When Ni5Pt6In intermetallic (P2/m) is calculated with r2SCAN, the DOS at the Fermi level (SOC included) is 0.86 per eV per atom. We ran r2SCAN on CaYMg2Au4 intermetallic (R-3m) and found that its DOS at the Fermi level (SOC included) is 0.44 per eV per atom. When the barium rhodium platinum antimonide Ba2RhPt4Sb3 (P-4m2) is calculated with r2SCAN, the DOS at the Fermi level (SOC included) is 0.60 per eV per atom. When Ti2VPt (P4/mmm) is calculated with r2SCAN, the DOS at the Fermi level (SOC included) is 0.69 per eV per atom and the binding energy per atom relative to free atoms (SOC included) is 5.35 eV atom⁻¹. When Heusler GdAu2In is calculated with r2SCAN, the DOS at the Fermi level (SOC included) is 0.40 per eV per atom. We ran r2SCAN on NiAuGa4 (P4/mmm) and found that its DOS at the Fermi level (SOC included) is 0.31 per eV per atom. When Mo5Sb4 (I4/m) is calculated with r2SCAN, the DOS at the Fermi level (SOC included) is 0.56 per eV per atom. When the hafnium zirconium nitride HfZrN2 (P4/mmm) is calculated with r2SCAN, the DOS at the Fermi level (SOC included) is 0.31 per eV per atom and the binding energy per atom relative to free atoms (SOC included) is 7.20 eV atom⁻¹.